formula  space group  case  method  remark  result
gaseous IrS2⁺  -  singlet, rearranged, cation of: iridium disulfide  ωB97X-D3(BJ)  a ground state's spin is unsure  ZPE 0.077 eV
antipolar orthorhombic Pbca Hf$_{0.5}$Zr$_{0.5}$O$_{2}$ with a cerium cation fraction of 6.25%  -  in-plane cell vectors of the polar phase's (001) plane scaled by -2% biaxial strain, own orientation of lowest energy, one special quasi-random Hf$_{15}$Zr$_{15}$Ce$_{2}$O$_{64}$ cell  r2SCAN+rVV10  -  Ce effective coordination number 6.8; d$_{mean}$(Ce), bond length 2.263 Å; Hf effective coordination number 6.8; d$_{mean}$(Hf), bond length 2.138 Å; Zr effective coordination number 6.8; d$_{mean}$(Zr), bond length 2.150 Å
single Zn atom on freestanding pristine monolayer ZrS$_{2}$ in the 1T phase  -  -  HSE06+rVV10 on r2SCAN+rVV10 geometries  not checked against measurements  permeation barrier across the sheet, referenced to the landing site 2.71 eV
NH$_{2}$/NH$_{3}$-terminated AlN(0001), with NH$_{2}$ on 3/4 and NH$_{3}$ on 1/4 of the topmost Al atoms  -  reaction N-H* + Mo(NtBu)2(NMe2)2 → N-Mo(NtBu)2(NMe2)* + HNMe2 (Mo(NtBu)2(NMe2)2 = bis(tert-butylimido)bis(dimethylamido)molybdenum), 10 Pa gas pressure, 1.00 nm² cell  transition-state theory on ωB97M-V//r2SCAN+rVV10  r2SCAN+rVV10 missed its lab check on sticking probabilities; a lower path may exist; crowded by its periodic images; the polar slab has an unscreened field  Arrhenius activation energy of the reaction from the adsorbed state at 250 °C 1.19 eV; decadic logarithm of the rate coefficient in s⁻¹ for reaction out of the adsorbed state at 250 °C -2.6
amorphous InGaZnO$_{4}$ cooled from the melt at 270 K/ps  -  Zn atom (bonded to 4 O; 3.61 Å from the defect) at interstitial H (charge -1; as H on metal; nearest metals Zn at 1.7 Å, In at 1.9 Å, Ga at 2.9 Å, In at 3.1 Å and Ga at 3.5 Å)  LAK on r2SCAN geometries  such values missed their lab check; a learned potential made the glass; usually not the lowest form at this charge; includes a lasting rearrangement of the glass  ⁶⁷Zn C_Q 43.4 MHz
a-Si$_{3}$N$_{4}$ with 4.3 F/nm² and 4.3 NH/nm²  -  aniline adsorbed, 10 Pa gas pressure, 1.16 nm² cell  transition-state theory on HSE06-D3(BJ)//r2SCAN+rVV10  not checked against measurements; one patch of a glass that a learned potential made; the slab has a lower form  log₁₀ of the equilibrium fractional surface coverage of the undissociated molecule at 250 °C, reactions excluded -5.5
α-quartz SiO$_{2}$  -  As replacing Si next to B replacing Si, charge -1, spin 1/2, about C1 symmetry, nucleus: As with 4 O at 1.75 to 1.89 Å, part of the defect and with the most spin  HSE  this charge is never the stable one; the isotropic part lacks core polarization; in a test radical the isotropic part was over 25% off the all-electron value  ⁷⁵As isotropic hyperfine coupling constant a$_{iso}$ 3697 MHz; axial hyperfine interaction parameter b for ⁷⁵As (where A∥ = a + 2b) 82.3 MHz
amorphous Al2O3 with 7.2 F per nm²  -  surface O atom (bonded to 3 Al; 3.7 Å below the adsorbate-free surface's top heavy atom) beside reacted GaMe3 (split into C2H6Ga (on F) and CH3 (on Al)), coverage 0.90 per nm²  r2SCAN ΔSCF on r2SCAN+rVV10 geometries  its lab check passed, but had no case like this; one small patch, and a learned potential made the glass; the surface is metastable, as it has a lower form; other products may be lower  binding energy E$_{b}$ of the oxygen 1s level with respect to the vacuum level of the surface without adsorbates (calibrated to one measured line) 537.43 eV; oxygen 1s core-electron binding energy shift (ΔCEBE) from the same level in the substrate -0.29 eV; O 1s XPS shift due to initial-state effects, measured from the substrate's own peak -0.41 eV; final-state component of the O 1s CLS (referenced to the substrate line) 0.12 eV
hexagonal Be  No. 194  cleavage fracture on (10$\bar{1}$0) planes, cleaved between atomic layers spaced 1.31 Å apart  r²SCAN  -  cohesive stress at a rigid separation of 0.15 Å 19.0 GPa; cohesive stress at a rigid separation of 0.3 Å 29.7 GPa; cohesive stress at a rigid separation of 0.45 Å 34.2 GPa; cohesive stress at a rigid separation of 0.54 Å 34.7 GPa; cohesive stress at a rigid separation of 0.6 Å 34.5 GPa; cohesive stress at a rigid separation of 0.8 Å 31.2 GPa
the reaction SiH2I* → SiH2* + I* on Mo(321)  -  -  optB88-vdW//rev-vdW-DF2  the same calculation in rev-vdW-DF2 missed its lab check; the saddle is mainly another motion than the bond's breaking  activation barrier relative to the adsorbed reactant 0.12 eV
acetylacetonate species AlH$_{2}$(acac) adsorbed on the (111) face of nickel  -  acac: acetylacetonate  detailed balance with unit sticking on r2SCAN+rVV10//rev-vdW-DF2  the same calculation in rev-vdW-DF2 missed its lab check on binding energies; a bond is so stretched that an adsorbate may be little more than its pieces; a pose with a barely broken bond is lower; some starts fell apart, so it may be short-lived  log10(k$_{d}$/s⁻¹) for desorption at 200 °C -7.7; log10(k$_{d}$/s⁻¹) for desorption at 300 °C -3.1; log10(k$_{d}$/s⁻¹) for desorption at 400 °C 0.1
antipolar o-HfO$_{2}$ (Pbca) with 6.25% Al cation substitution compensated by 1.56% vacancies on the O sublattice  -  in-plane cell vectors of the polar phase's (111) plane scaled by -3% biaxial strain, own orientation of lowest energy, one special quasi-random Hf$_{30}$Al$_{2}$O$_{63}$ cell  HSE06 on r2SCAN+rVV10 geometries  not checked against measurements  calculated E$_{g}$ (counting any defect levels) 5.11 eV
rock salt AlN with B on 8.33% of the cation sites  -  stress-free, one quasi-random Al44B4N48 cell  GGA-PBEsol  not checked against measurements  unit-cell dimension a 4.052 Å
β-Ga$_{2}$O$_{3}$(010) slab with a fluorinated surface holding 11.6 F per nm²  -  ligand transfer F* + Al(C2H5)3 → C2H5* + AlF(C2H5)2, which hands C2H5 to a top Ga atom (originally bonded to 3 F and 2 O), in-plane supercell area: 1.37 nm2  r2SCAN+rVV10  the surface is metastable, as it has a lower form  length of the C–Ga bond formed in the reaction, in the product geometry 1.94 Å
the gas-phase reaction Ru(C2H5)Cp(CO) + Si(OH)(OSiH3)3 → RuH(OSi(OSiH3)3)(C2H5)Cp(CO)  -  second reactant: a molecular model of a lone silanol; surface modeled: silica  transition-state theory with Eckart tunneling on ωB97M-V//ωB97X-D3(BJ)  not checked against measurements  log10(k$_{∞}$/k$_{coll}$) at 100 °C -17.0; log10(k$_{∞}$/k$_{coll}$) at 200 °C -15.2; log10(k$_{∞}$/k$_{coll}$) at 300 °C -14.0; log10(k$_{∞}$/k$_{coll}$) at 400 °C -13.1
TiN(100)-supported Ru_3 cluster (bare support)  -  non-reacted adsorption configuration  r2SCAN+rVV10  this method missed its lab check  energy of the heaped or upright form less the flat-lying form 0.80 eV